Formula & Symmetry & System & Functional & Remark & Result \\
\hline
Mg3ZnInGa7Te16 & P-4 & - & r²SCAN & - & compression modulus 30 GPa \\
(001)-oriented Na₃Be₂ZnP₃ surface & Cmcm, no. 63 & - & r²SCAN & may be polar & surface energy per unit area 1.09 J/m2 \\
Hf₂Sn₄Ta₂O₁₃ & P1, no. 1 & - & r²SCAN & - & crystallographic density Dx 7.56 g/cc; atomisation energy per atom 6.36 eV per atom \\
YSc₃Hf₅Ge₈Se₂₄ & Cm, no. 8 & - & r²SCAN+D4 & - & crystallographic density Dx 5.78 g/cc; density of states at the Fermi level 0.153 per eV per atom \\
ZnBeTe2 & I-42d & - & HSE & - & computed energy band gap 2.77 eV \\
Tl₂Ir₂O₇ (thallium iridate) & Imma, no. 74 & - & r²SCAN & - & elastic shear modulus 78 GPa; Young modulus 201 GPa \\
LiMo₃B₈ & C2/m, no. 12 & - & r²SCAN & - & crystallographic density Dx 6.21 g/cc; energy relative to competing phases 24 meV atom⁻¹; atomisation energy per atom 6.06 eV per atom; density of states at the Fermi level 0.34 per eV per atom \\
Fe3Si & P63/mmc & (0001) surface, slab: large & learned potential, on a structure that it relaxed and DFT didn't & - & MLIP adsorption energy of COOH at the MLIP-relaxed geometry, without DFT relaxation -0.67 eV; MLIP adsorption energy of HCOO at the MLIP-relaxed geometry, without DFT relaxation -1.34 eV; MLIP adsorption energy difference (COOH minus HCOO) on an MLIP-relaxed structure without DFT relaxation 0.67 eV \\
Ca₄Bi₂O & I-42d, no. 122 & - & r²SCAN & - & magnetization M 0.00 μ_B/atom \\
(110)-oriented Sc₂MgCu₂ surface & P4/mbm, no. 127 & - & r²SCAN & - & surface energy per unit area 1.42 J/m2 \\
(110)-oriented Ba₃GaO surface & Pm-3m, no. 221 & - & r²SCAN & - & workfunction 2.07 eV \\
(21-31)-oriented ErNiAl surface & P-62m, no. 189 & spin polarization neglected & r²SCAN & - & surface energy per unit area 1.60 J/m2 \\
K₂CuAl₁₃Te₂₀ & P1, no. 1 & - & r²SCAN+rVV10 & - & heat of formation -0.59 eV per atom \\
BaPbScTaO₆ & R3m, no. 160 & - & r²SCAN & - & compression modulus 141 GPa \\
Ni₃(O₂)₄ & R-3, no. 148 & - & r²SCAN & - & crystallographic density Dx 5.02 g/cc; atomisation energy per atom 3.89 eV per atom; density of states at the Fermi level 0.30 per eV per atom \\
(100)-oriented Ni₇PdSi₈ surface & P-1, no. 2 & spin polarization neglected & r²SCAN & - & surface energy per unit area 1.77 J/m2 \\